Calculated properties

Crystal	Symmetry	System	Method	Remark	Result
CsAlSe<sub>2</sub>	C2/c	(001)-oriented surface, 11.1 Å thin film	HSEsol	-	theoretical band gap 3.44 eV
UPtSn	P-62m	-	MACE-MPA-0 (machine-learned potential)	-	formation energy -0.51 eV per atom
LaRhP	I41md	Y substituting for La, 1 in 10	DFT (PBEsol)	-	density of states within about 0.4 eV of the Fermi level 0.569 states/eV per atom
ZrNi<sub>2</sub>Si<sub>2</sub>	I4/mmm	Ir<sub>Ni</sub> defect, 1 of 10 replaced	DFT (LDA)	-	density of states within about 0.4 eV of the Fermi level 0.576 states/eV per atom
Ti<sub>5</sub>Nb<sub>2</sub>Au	I4/mmm	W<sub>Ti</sub> defect (next to 8 Ti), 1 of 20 replaced	hybrid DFT (HSE06)	-	density of states within about 0.4 eV of the Fermi level 0.934 states/eV per atom
Ti<sub>7</sub>VMo<sub>4</sub>Co<sub>4</sub>	Fd-3m	distant dopant pair	hybrid DFT (HSE06)	-	density of states within about 0.4 eV of the Fermi level 0.423 states/eV per atom
β1-Ni<sub>3</sub>Si	-	Cu<sub>Ni</sub> defect, 1 of 24 replaced	DFT (r2SCAN)	-	substitution energy 0.40 eV
NbAlC	P4/nmm	V<sub>Nb</sub><sup>×</sup> defect, 48-atom cell, chemical potentials of the pure elements	DFT (r2SCAN)	doubtful	formation energy 3.27 eV
ZrI<sub>2</sub>Cl	Amm2	-	HISS	-	theoretical gap between filled and empty levels 1.308 eV
monoclinic Mo2ReS5Te	No. 8	point defect Bi_Te, 1 in every 4 substituted	HISS	-	density of states within about 0.4 eV of the Fermi level 0.121 states/eV per atom
CoPt<sub>3</sub>Ni<sub>2</sub>	C2/m	Co<sub>Ni</sub><sup>×</sup> defect (site 2 of 3), 36-atom cell, chemical potentials of the pure elements	DFT (PBEsol)	-	formation energy 0.01 eV
LaLu<sub>3</sub>Co<sub>2</sub>Sn<sub>5</sub>	Cm	-	DFT (r2SCAN)	-	mean distance from Lu to its 10 nearest neighbours 3.209 Å; mean distance from La to its 10 nearest neighbours 3.325 Å
CoPd<sub>3</sub>	R-3m	(11-20)-oriented surface, 5.4 Å thin film	DFT (PBEsol)	-	mean distance to the nearest neighbour 2.484 Å; distance between the film's outermost nuclei 4.019 Å; shortest distance between two atoms 2.313 Å
ordered Sc<sub>4</sub>SnSe<sub>1.5</sub>S<sub>1.5</sub>	C2/m	-	DFT (PBEsol)	-	bulk modulus 88 GPa
TiTaWRu	P4mm	(110)-oriented surface, 17.7 Å thin film	r2SCAN+rVV10	-	density of states within about 0.2 eV of the Fermi level 0.738 states/eV per atom
Ru<sub>2</sub>Cu<sub>7</sub>Al<sub>3</sub>	P3m1	Zn<sub>Cu</sub> defect (next to 4 Al and 10 Cu), 14.3% Zn doping	BEEF-vdW	-	density of states within about 0.4 eV of the Fermi level 0.546 states/eV per atom
RuS	-	2D sheet	DFT (r2SCAN)	-	density of states within about 0.4 eV of the Fermi level 0.291 states/eV per atom
CaAuSb	P6<sub>3</sub>mc	(11-20)-oriented surface, 7.0 Å thin film	PET-MAD-S 1.6 (machine-learned potential)	-	surface energy 0.76 J/m²
K<sub>2</sub>PbSSe	P2<sub>1</sub>/m	(010)-oriented surface, 6.5 Å thin film	optB88-vdW	-	ionization potential 3.60 eV
NaY<sub>3</sub>SiS<sub>7</sub>	P6<sub>3</sub>	Na<sub>i</sub><sup>×</sup> defect, simulation box of 24 atoms	DD-r2SCANH	doubtful: a hybrid seldom loses a moment, so this one has probably kept a false state from its start	theoretical widest gap near the Fermi level 2.868 eV; theoretical gap between filled and empty levels 0.000 eV; net spin moment of the cell 0.000 μB; largest spin moment on one atom 0.005 μB
ordered Ga<sub>0.875</sub>Al<sub>0.125</sub>As<sub>0.875</sub>Sb<sub>0.125</sub>	R3m	V<sub>Ga</sub><sup>×</sup> defect (site 7 of 7), simulation box of 48 atoms	DFT (r2SCAN)	doubtful	net spin moment of the cell 0.249 μB; largest spin moment on one atom 0.055 μB
Pd<sub>6</sub>ZnBi	P4/mmm	V<sub>Bi</sub><sup>×</sup> defect, 32-atom cell, chemical potentials of the pure elements	DFT (PBEsol)	-	formation energy 3.07 eV
LiTl<sub>2</sub>TiCl<sub>6</sub>	R-3	(10-10)-oriented surface, 4.0 Å thin film	DFT (LDA)	-	largest spin moment on one atom 0.774 μB
2H-CuAlO2	P63/mmc	Zn substituting for Cu, 1 in 8	DFT (PBEsol)	-	net spin moment of the cell 0.938 μB; largest spin moment on one atom 0.182 μB